DFT results

RhPt3B2 (space group C2/m) | r²SCAN | DOS at the Fermi level 0.35 per eV per atom
Ir4Y5Ge10 (space group P4/mbm) | r²SCAN | electronic density of states N(E_F) with SO coupling 0.37 per eV per atom
NpFr2F6 (space group P-3m1) | r²SCAN | net magnetization 0.00 Bohr magnetons per atom
MnSrF4 (space group Cmc2_1) | r2SCAN+U | average volume of strontium atoms by Bader partitioning 17.2 Å^3 | average volume of manganese atoms by Bader partitioning 10.2 Å^3 | average volume of fluorine atoms by Bader partitioning 15.1 Å^3
C9H13NO4 (space group Cc) | r2SCAN+rVV10 | m_e* along b 1.9 m_0 | effective electron mass along a* 47 m_0
Ca2YbTaO6 (space group Pc) | r²SCAN | saturation magnetization 0.090 T
CoIrPd (space group Pmmn) | r²SCAN | saturation magnetization 0.61 T | DOS spin polarization at E_F -21 %
Ga4Ir5Mo (space group P4/mmm) | r²SCAN | average volume of molybdenum atoms by Bader partitioning 12.9 Å^3 | average volume of iridium atoms by Bader partitioning 17.7 Å^3 | average volume of gallium atoms by Bader partitioning 9.7 Å^3
Ga6Zn6Mg (space group P6/mmm) | r²SCAN | Fermi-level DOS projected onto Zn 3d orbitals (per eV per Zn atom) 0.013 | Fermi-level DOS projected onto Ga 4s orbitals (per eV per Ga atom) 0.12 | Fermi-level DOS projected onto Ga 4p orbitals (per eV per Ga atom) 0.30
Ru2NiSc4 (space group R-3m) | r²SCAN | hyperbolic spectral bandwidth Δ(ħω) 0.00 eV | mean imaginary dielectric constant ε₂ due to interband transitions at wavelengths of 800 to 2500 nm 47
Mo4BiAgO14 (space group I4) | r²SCAN | density of states effective mass for electrons 5.6 m_0 | effective conduction band density of states (300 K) 3.3e+20 cm⁻³ | energy separation to the next conduction band 0.08 eV | hole DOS effective mass 27 m_0 | N_v at 300 K 3.5e+21 cm⁻³ | energy separation between the two highest valence bands 0.24 eV
Fe3CuCs2F12 (space group P-1) | r2SCAN+U | electron effective mass in a direction tilted 14 degrees from the a axis 5.0 m_0 | electron effective mass at 16° from [110] 19 m_0